Computed values

polar Pca2₁ ZrO<sub>2</sub> containing Pb on 9.38% of cation sites together with compensating O-site vacancies on 4.69% of O sites, stress-free, one quasi-random Zr29Pb3O61 cell / r²SCAN (remark: not checked against measurements) / average high-frequency dielectric constant ε<sub>∞</sub> 5.15
Y<sub>2</sub>Pd<sub>2</sub>In (P4/mbm), r2SCAN structure / r2SCAN+SOC / Sharvin conductance per unit area through the (001) plane 0.419 ×10¹⁵ S/m² / Sharvin conductance per unit area through the (100) plane 0.322 ×10¹⁵ S/m² / Sharvin conductance per unit area through the (110) plane 0.323 ×10¹⁵ S/m² / Sharvin conductance per unit area through the (101) plane 0.430 ×10¹⁵ S/m² / Sharvin conductance per unit area through the (111) plane 0.431 ×10¹⁵ S/m²
bare Mo(110) slab, N atom (in C4H12N2Sn; bonded to 2 C and Sn, and to Mo of the surface) of reacted Sn(NMe2)4 (split into C4H12N2Sn (on Mo) and 2 × C2H6N (on Mo)), coverage 0.89 per nm² / RPBE ΔSCF on r2SCAN+rVV10 geometries (remark: not checked against measurements; other products may be lower) / work-function-corrected N 1s binding energy shift (adsorbate-free surface Φ added) from N bonded to 2 C and Sn in tetrakis(dimethylamido)tin(IV) vapour -0.42 eV
the product complex of the gas-phase ligand exchange Ga(CH3)3 + BH3 → GaH(CH3)2 + BH2CH3, singlet / ωB97X-D3(BJ) / ΔS(298 K, 1 bar) relative to separated reactants -152.9 J/(mol K) / r_Ga–B (extra reactant–reactant bond) 2.22 Å / Mayer bond order (MBO) of the additional Ga–B bond linking the reactants 0.32 / r_Ga–H (extra reactant–reactant bond) 1.78 Å / Mayer bond order (MBO) of the additional Ga–H bond linking the reactants 0.42 / sum of Hirshfeld charges on the atoms of the first reactant 0.17 e
H interstitial in amorphous In-Ga-Zn-O (In:Ga:Zn = 3:1:2), 168-atom sample no. 2 / r2SCAN + transition-state theory (remark: a learned potential made the glass; the activation energy is too high, to judge by measurements) / activation energy of diffusion for the defect in the +1 charge state, 100–400 °C 1.62 eV / log₁₀(D₀ / cm² s⁻¹) for charge state +1, 100–400 °C -1.3
rutile TiO<sub>2</sub> (P4<sub>2</sub>/mnm), substitutional Ga on the Ti site (Ga<sub>Ti</sub>), charge +1, spin 1, about Cs symmetry, nucleus: Ti with 6 O at 1.84 to 2.13 Å, 2.13 Å from the atom with the most spin, mean of 2 alike / r2SCAN on HSE06 geometries / C<sub>Q</sub>(⁴⁷Ti) -13.8 MHz / local spin population from Voronoi analysis -0.024 electrons
gas-phase dissociation ZnEt(nBu)⁺ → Zn(nBu)⁺ + C2H5 / ωB97M-V//ωB97X-D3(BJ) (remark: not checked against measurements) / ΔE<sub>diss</sub>(0 K) 1.53 eV
alpha-quartz SiO<sub>2</sub>, H interstitial adjacent to substitutional C on the O site (H<sub>i</sub>–C<sub>O</sub>), charge -1, C1 symmetry, local vibrational mode: the 2nd highest of 2, a bend or wag of H across its bond to C, in a phonon gap / PBEsol at r2SCAN's lattice (remark: its lab check passed, but had no case like this) / harm. freq. 894 cm⁻¹
the gas-phase protolysis CuCl + CH3CH(CH3)OH → Cu(CH3CH(CH3)O) + HCl / collision-limit rate theory on ωB97M-V//ωB97X-D3(BJ) (remark: this method missed its lab check on rates; no saddle was found, and the real rate may be far lower; the pair may be trapped as a complex) / upper limit to log₁₀ k at 100 °C (high-pressure limit, k in cm³ molecule⁻¹ s⁻¹) -27.3 / upper limit to log₁₀ k at 200 °C (high-pressure limit, k in cm³ molecule⁻¹ s⁻¹) -23.7 / upper limit to log₁₀ k at 300 °C (high-pressure limit, k in cm³ molecule⁻¹ s⁻¹) -21.3 / upper limit to log₁₀ k at 400 °C (high-pressure limit, k in cm³ molecule⁻¹ s⁻¹) -19.6
bare CoSi2(111), ending in a Si-Co-Si trilayer, surface Co atom (bonded to 7 Si, and to C of the adsorbate; 0.3 Å below the adsorbate-free surface's top heavy atom) beside reacted Co(CO)3(NO) (split into C2CoNO3 (on Co and Si) and CO (on Co)), coverage 0.91 per nm² / RPBE ΔSCF on r2SCAN+rVV10 geometries (remark: its lab check passed, but had no case like this; its calibration, in a metal, may not carry over; other products may be lower) / E<sub>B</sub>(Co 2p3/2) (E<sub>F</sub> = 0, calibrated to one experimental line) 779.10 eV
Si, N interstitial (N<sub>i</sub>), charge +1, no free-carrier scattering, 1e20 defects/cm³ / PBEsol (partly with r2SCAN force constants) + T-matrix and Boltzmann transport (remark: the same calculation in r2SCAN missed its lab check on dopants that give free carriers; from a small supercell, whose images affect the defect strongly; rough, as an atom is too loosely held to be harmonic) / drop in κ<sub>lat</sub> at T = 300 K 57 % / defect-induced thermal resistivity at 300 K 10 m K/kW
T-phase (P42/nmc) HfO<sub>2</sub> (001) film with 6 layers of metal ions and vacuum on both sides, indexed on a 3.6 × 3.6 × 5.2 Å cell, bare / PBEsol on r2SCAN+rVV10 geometries (remark: not checked against measurements) / surface energy σ (mean of both faces) 1.44 J/m2 / energy difference E − E<sub>m</sub> (m: bulk monoclinic P21/c phase) 516.6 meV per cation / E(parent bulk) − E(monoclinic P21/c bulk) 134.8 meV per cation / absolute value of the vacuum-level discontinuity across the film 0.00 eV
clean RuAl(110) surface, surface Ru atom (bonded to 6 Al and 4 Ru, and to C and O of the adsorbate; 0.1 Å above the adsorbate-free surface's top heavy atom; one of 2 alike) beside intact adsorbed Co(CO)3(NO), coverage 1.00 per nm² / r2SCAN ΔSCF on r2SCAN+rVV10 geometries (remark: its lab check passed, but had no case like this; at best metastable, as a reacted form is lower) / binding energy offset of the ruthenium 3d5/2 photoemission peak from the substrate's own peak 0.19 eV / Ru 3d5/2 BE shift from the substrate line (initial-state part only) 0.25 eV / final-state component of the Ru 3d5/2 CLS (referenced to the substrate line) -0.06 eV
Ga(OH)<sub>2</sub>(H<sub>2</sub>O)-OSn(OH)<sub>3</sub> + H<sub>3</sub>PO<sub>4</sub> reaction in water (Ga-O cleavage, cluster model of In, Ga, Zn or Sn oxide, e.g. IGZO, ITO), 3 further explicit waters, etchant at 1 mol/L, a path on which the metal first binds the new group / LC-ωPBE-D3(BJ)/SMD//B3LYP-D4 (remark: this method missed its lab check; no saddle was found, so a constrained structure stands in for it; includes the metal's uptake of water; the metal may hold too few waters; forms with a further bridge, which can be much lower, were left out) / ΔG‡(TS2) with respect to the separated reactants for Ga–O bond scission at 25 °C -52.1 kJ mol⁻¹
Ce-alloyed polar Pca2₁ HfO<sub>2</sub> with Ce on 6.25% of cation sites, stress-free, one quasi-random Hf30Ce2O64 cell, single domain, axis 1 the long one and 3 along the polarization as counted from fluorite / r²SCAN (remark: not checked against measurements) / elastic constant C<sub>11</sub> 370 GPa / elastic constant C<sub>22</sub> 406 GPa / elastic constant C<sub>33</sub> 399 GPa / elastic constant C<sub>23</sub> 135 GPa / elastic constant C<sub>13</sub> 111 GPa / elastic constant C<sub>12</sub> 146 GPa
m-ZrO<sub>2</sub>, substitutional Ge on the Zr site (Ge<sub>Zr</sub>), charge -1, spin 1/2, about C1 symmetry, nucleus: O with 3 Zr at 2.10 to 2.17 Å, 2.57 Å from the atom with the most spin / PBEsol on HSE06 geometries (remark: this charge is never the stable one) / isotropic ¹⁷O hyperfine constant A<sub>iso</sub> -47.8 MHz / anisotropic ¹⁷O hyperfine coupling constant b (A∥ = a + 2b) -9.25 MHz / C<sub>Q</sub>(¹⁷O) 0.60 MHz / local spin population from Voronoi analysis 0.073 electrons